Computed values

## Ta2RuCN2 (space group Pm, No. 6)
vdW-DF results
density of states N(E) averaged over approximately E_F ± 0.4 eV: 0.542 states/eV per atom

## HfTa2VC3 (space group R3m), neutral Ta vacancy (site 1 of 2), 28-atom cell
r2SCAN+SOC results
density of states N(E) averaged over approximately E_F ± 0.4 eV: 0.440 states/eV per atom

## Hf3VS4Se4 (space group Pm, No. 6), phosphorus substituting for selenium (P_Se) (site 3 of 4), dopant: P, 12.5%
rVV10 results
density of states N(E) averaged over approximately E_F ± 0.4 eV: 0.284 states/eV per atom
electron spin polarization in an energy window around E_F: 47.86 %
total spin magnetic moment of the cell: 1.068 μB
maximum local spin moment: 0.670 μB

## Y8GaSe4S3 (space group R-3m, No. 166)
r²SCAN results
density of states N(E) averaged over approximately E_F ± 0.4 eV: 0.342 states/eV per atom

## Ti4Al (space group C2/c, No. 15), thallium substituting for aluminum (Tl_Al), 1 out of 6
HISS results
remark: doubtful: the average over energy may be far from the value at the Fermi level itself, and can even change the other way
density of states N(E) averaged over approximately E_F ± 0.4 eV: 0.685 states/eV per atom

## Au5Ag4 (space group I4/mmm), Cu substituting for Au (next to 4 Ag and 8 Au), 1 in 15
HSE06 results
density of states N(E) averaged over approximately E_F ± 0.4 eV: 0.245 states/eV per atom

## Sc8C3N (space group R-3m, No. 166), neutral vacancy on the scandium sublattice (V_Sc) (next to 3 C), simulation box of 24 atoms
HSE06 results
density of states N(E) averaged over approximately E_F ± 0.4 eV: 0.415 states/eV per atom

## VGa3 (space group I4/mmm, No. 139)
vdW-DF3-opt2 results
density of states N(E) averaged over approximately E_F ± 0.4 eV: 0.339 states/eV per atom

## Ba3Ni2O6 (space group I4/mmm), Co substituting for Ni, 1 in 8
r²SCAN results
density of states N(E) averaged over approximately E_F ± 0.4 eV: 0.546 states/eV per atom
electron spin polarization in an energy window around E_F: -0.62 %
total spin magnetic moment of the cell: 13.05 μB
maximum local spin moment: 2.791 μB

## CaZnGe (space group P-6m2, No. 187), neutral vacancy on the zinc sublattice (V_Zn) (site 1 of 2), simulation box of 36 atoms
HSE06 results
remark: doubtful: the average over energy may be far from the value at the Fermi level itself, and can even change the other way
density of states N(E) averaged over approximately E_F ± 0.4 eV: 0.193 states/eV per atom

## ordered Sn0.25Ge0.625Si0.125 (space group Cm, No. 8), neutral vacancy on the silicon sublattice (V_Si), simulation box of 32 atoms
HSE06 results
density of states N(E) averaged over approximately E_F ± 0.4 eV: 0.151 states/eV per atom

## Ba2CuPoO6 (space group Fm-3m, No. 225)
r²SCAN results
density of states N(E) averaged over approximately E_F ± 0.4 eV: 0.257 states/eV per atom

## MgSc3S (space group Pm-3m, No. 221), iron substituting for magnesium (Fe_Mg), 1 out of 8
GGA-PBEsol results
remark: doubtful
density of states N(E) averaged over approximately E_F ± 0.4 eV: 0.893 states/eV per atom

## TiNiCu4Al2 (space group Pmmm), Ge substituting for Al (next to 2 Al, 8 Cu and 2 Ti), under +1% of biaxial strain in the (010) plane ({100} on the underlying tetragonal axes), 12.5% Ge
r²SCAN results
density of states N(E) averaged over approximately E_F ± 0.4 eV: 0.539 states/eV per atom

## Ti3AlC (space group Pm-3m, No. 221), gallium substituting for titanium (Ga_Ti), 1 out of 24
r2SCAN+SOC results
density of states N(E) averaged over approximately E_F ± 0.4 eV: 0.636 states/eV per atom

## CaZn3Ga (space group I4mm), Hg substituting for Ga, 1 in 5
r²SCAN results
density of states N(E) averaged over approximately E_F ± 0.4 eV: 0.393 states/eV per atom

## Fe3Ni (space group Pm-3n, No. 223), platinum substituting for nickel (Pt_Ni), dopant: Pt, 25%
WC results
density of states N(E) averaged over approximately E_F ± 0.4 eV: 0.900 states/eV per atom
electron spin polarization in an energy window around E_F: -54.65 %
total spin magnetic moment of the cell: 34.52 μB
maximum local spin moment: 2.643 μB

## La3Pt2Zn4 (space group C2/m), neutral O interstitial, 27-atom cell
GGA-PBEsol results
density of states N(E) averaged over approximately E_F ± 0.4 eV: 0.629 states/eV per atom

## NbSiSe (space group P4/nmm, No. 129), neutral vacancy on the niobium sublattice (V_Nb), simulation box of 48 atoms
HSE06+D3(BJ) results
density of states N(E) averaged over approximately E_F ± 0.4 eV: 0.282 states/eV per atom

## Fe6Cr2MoMn3 (space group Immm, No. 71)
GGA-PBEsol results
density of states N(E) averaged over approximately E_F ± 0.4 eV: 1.078 states/eV per atom
electron spin polarization in an energy window around E_F: 40.97 %
polycrystalline shear modulus in the Voigt-Reuss-Hill approximation: 94.60 GPa
E_Hill: 251.7 GPa
frequency of the highest optical mode at Γ in the computed cell: 309.7 1/cm
maximum local spin moment: 2.308 μB

## G-phase MnAl12
PBEsol+SOC results
density of states N(E) averaged over approximately E_F ± 0.4 eV: 0.312 states/eV per atom

## Zr3Ti3GeSi2 (space group P31m, No. 157), neutral vacancy on the zirconium sublattice (V_Zr), simulation box of 27 atoms
TASK results
density of states N(E) averaged over approximately E_F ± 0.4 eV: 0.683 states/eV per atom

## TiAl2Cu2 (space group R-3m, No. 166)
r²SCAN results
density of states N(E) averaged over approximately E_F ± 0.4 eV: 0.625 states/eV per atom

## Mg3Au2Ag2 (space group C2/m, No. 12), zinc substituting for magnesium (Zn_Mg) (next to 2 Ag, 6 Au and 6 Mg), 1 out of 12
GGA-PBEsol results
density of states N(E) averaged over approximately E_F ± 0.4 eV: 0.269 states/eV per atom